Simulation summary

We ran r²SCAN on a two-dimensional structure of BiSbSTe2 and found that its ionization potential is 5.42 eV.